Simulation summary

We ran r2SCAN meta-GGA on CaAuZn₂ [R3m] and found that its ρλ figure of merit for basal-plane transport is 9.292 10⁻¹⁶ Ω m² and its bulk resistivity × MFP, c direction is 17.96 10⁻¹⁶ Ω m². When anti-NiAs-type NbN (+1.6% uniaxial strain along [0001], other dimensions held) is calculated with DFT (PBEsol), the ρλ figure of merit for basal-plane transport is 26.23 10⁻¹⁶ Ω m², the bulk resistivity × MFP, c direction is 17.99 10⁻¹⁶ Ω m², the energy relative to the unstrained structure is 5.323 meV atom⁻¹ and the uniaxial stress (tension positive) is 10.10 GPa. We ran r2SCAN meta-GGA on bcc Ta (-1.2% uniaxial strain along [111]) and found that its ρλ figure of merit for basal-plane transport is 4.316 10⁻¹⁶ Ω m², its bulk resistivity × MFP, c direction is 4.329 10⁻¹⁶ Ω m², its energy relative to the unstrained structure is 1.218 meV atom⁻¹ and its uniaxial stress (tension positive) is -2.042 GPa. When MoCo2B2 [I4/mmm] is calculated with DFT (PBEsol), the ρλ figure of merit for basal-plane transport is 9.627 10⁻¹⁶ Ω m², the bulk resistivity × MFP, c direction is 4.953 10⁻¹⁶ Ω m², the Poisson's ratio (Hill) is 0.257, the aggregate compressional wave velocity V_P is 8.165 km/s, the v_t (polycrystal) is 4.669 km/s and the elastic Debye temperature θ_D is 739.4 K. We ran r2SCAN meta-GGA on PdRh2Pt [I-4m2] and found that its ρλ figure of merit for basal-plane transport is 4.448 10⁻¹⁶ Ω m² and its bulk resistivity × MFP, c direction is 6.564 10⁻¹⁶ Ω m². When β-Sn [I4₁/amd] is calculated with PBEsol+D3(BJ), the ρλ figure of merit for basal-plane transport is 7.980 10⁻¹⁶ Ω m² and the bulk resistivity × MFP, c direction is 8.900 10⁻¹⁶ Ω m². When TaNiSi [F4̄3m] (-1% biaxial strain in the (001) plane) is calculated with r2SCAN meta-GGA, the ρλ figure of merit for basal-plane transport is 9.360 10⁻¹⁶ Ω m², the bulk resistivity × MFP, c direction is 9.656 10⁻¹⁶ Ω m², the energy relative to the unstrained structure is 2.863 meV atom⁻¹ and the average in-plane stress (σ_xx + σ_yy)/2 (tensile > 0) is -3.119 GPa. We ran r2SCAN meta-GGA on V₃Nb [P4/mmm] (on the lattice of V3W) and found that its ρλ figure of merit for basal-plane transport is 4.067 10⁻¹⁶ Ω m² and its bulk resistivity × MFP, c direction is 3.622 10⁻¹⁶ Ω m². We ran r2SCAN meta-GGA on Zr₂RuZn [P4/mmm] (on the lattice of Ti2RuZn) and found that its ρλ figure of merit for basal-plane transport is 13.88 10⁻¹⁶ Ω m² and its bulk resistivity × MFP, c direction is 15.14 10⁻¹⁶ Ω m². We ran DFT (PBEsol) on BaSrLi [I4mm] and found that its ρλ figure of merit for basal-plane transport is 19.34 10⁻¹⁶ Ω m², its bulk resistivity × MFP, c direction is 38.63 10⁻¹⁶ Ω m², its Poisson's ratio (Hill) is 0.227, its aggregate compressional wave velocity V_P is 2.652 km/s, its v_t (polycrystal) is 1.576 km/s and its elastic Debye temperature θ_D is 147.2 K. We ran r2SCAN meta-GGA on Ir₂RhPt [I4̄m2] and found that its ρλ figure of merit for basal-plane transport is 4.545 10⁻¹⁶ Ω m² and its bulk resistivity × MFP, c direction is 6.939 10⁻¹⁶ Ω m². We ran r2SCAN meta-GGA on MgCuZn [I4mm] and found that its ρλ figure of merit for basal-plane transport is 9.489 10⁻¹⁶ Ω m² and its bulk resistivity × MFP, c direction is 10.59 10⁻¹⁶ Ω m². We ran r2SCAN meta-GGA on TiNbCu2 [P4/mmm] (on the lattice of TiNbZn2) and found that its ρλ figure of merit for basal-plane transport is 5.430 10⁻¹⁶ Ω m². When cubic ReO3 [Pm-3m] (+1% uniaxial strain along [111]) is calculated with r2SCAN meta-GGA, the ρλ figure of merit for basal-plane transport is 13.15 10⁻¹⁶ Ω m², the bulk resistivity × MFP, c direction is 12.81 10⁻¹⁶ Ω m², the energy relative to the unstrained structure is 0.844 meV atom⁻¹ and the uniaxial stress (tension positive) is 2.061 GPa. When TiN [P6₃/mmc] (started as P63/mmc) is calculated with r2SCAN meta-GGA, the ρλ figure of merit for basal-plane transport is 9.583 10⁻¹⁶ Ω m², the bulk resistivity × MFP, c direction is 7.157 10⁻¹⁶ Ω m² and the total energy with respect to the NaCl-type structure is 111.0 meV atom⁻¹. When LaTi2Ni [P4/mmm] (on the lattice of LaSc2Ni) is calculated with r2SCAN meta-GGA, the ρλ figure of merit for basal-plane transport is 9.235 10⁻¹⁶ Ω m² and the bulk resistivity × MFP, c direction is 13.25 10⁻¹⁶ Ω m². We ran r2SCAN meta-GGA on Hf₂ZnN [R3̄m] and found that its ρλ figure of merit for basal-plane transport is 14.09 10⁻¹⁶ Ω m² and its bulk resistivity × MFP, c direction is 22.13 10⁻¹⁶ Ω m². When Ga₂C [P3̄m1] is calculated with r2SCAN meta-GGA, the ρλ figure of merit for basal-plane transport is 15.91 10⁻¹⁶ Ω m² and the bulk resistivity × MFP, c direction is 12.85 10⁻¹⁶ Ω m². We ran BEEF-vdW on RhCu [R3̄m] (on the lattice of PtCu) (remark: doubtful: the cells may be in different spin or electronic states, so their differences needn't come from the stated change) and found that its ρλ figure of merit for basal-plane transport is 5.497 10⁻¹⁶ Ω m² and its bulk resistivity × MFP, c direction is 6.484 10⁻¹⁶ Ω m². We ran DFT (PBEsol) on BaPd₂P₂ [I4/mmm] and found that its ρλ figure of merit for basal-plane transport is 9.464 10⁻¹⁶ Ω m², its bulk resistivity × MFP, c direction is 25.85 10⁻¹⁶ Ω m², its Poisson's ratio (Hill) is 0.311, its aggregate compressional wave velocity V_P is 4.011 km/s, its v_t (polycrystal) is 2.101 km/s and its elastic Debye temperature θ_D is 257.2 K. When NbPt2Ni [I-4m2] is calculated with r2SCAN meta-GGA, the ρλ figure of merit for basal-plane transport is 12.49 10⁻¹⁶ Ω m² and the bulk resistivity × MFP, c direction is 14.29 10⁻¹⁶ Ω m². We ran DFT (PBEsol) on Ti₂Zn [P6₃/mmc] (on the lattice of Ti2Al) and found that its ρλ figure of merit for basal-plane transport is 12.52 10⁻¹⁶ Ω m² and its bulk resistivity × MFP, c direction is 5.777 10⁻¹⁶ Ω m². We ran DFT (PBEsol) on La3GeTe2 [P-3m1] and found that its ρλ figure of merit for basal-plane transport is 27.24 10⁻¹⁶ Ω m², its bulk resistivity × MFP, c direction is 27.55 10⁻¹⁶ Ω m², its Poisson's ratio (Hill) is 0.276, its aggregate compressional wave velocity V_P is 3.936 km/s, its v_t (polycrystal) is 2.188 km/s and its elastic Debye temperature θ_D is 229.1 K. When ZrV₂ [I4/mmm] is calculated with DFT (PBEsol), the ρλ figure of merit for basal-plane transport is 6.366 10⁻¹⁶ Ω m² and the bulk resistivity × MFP, c direction is 11.13 10⁻¹⁶ Ω m².